compound & case & theory & remark & intensity-weighted centroid of the harmonic frequencies [cm⁻¹] & harmonic band position after H → D exchange [cm⁻¹] \\
\hline
OH-terminated α-cristobalite SiO$_2$(101) with 4.9 single Si-OH groups per nm² & band of the bend of OH bonded to Si (mixed with the motion of the slab's own bonds; Si-O stretch of OH bonded to Si; the higher in wavenumber of 2 such; 3 modes per cell) at the reacting site before the step O-H* + HfCl4 → O-HfCl3* + HCl, cell covering 1.6 square nanometres & r2SCAN+rVV10 & such values missed their lab check in r2SCAN+rVV10 & 981 & 770 \\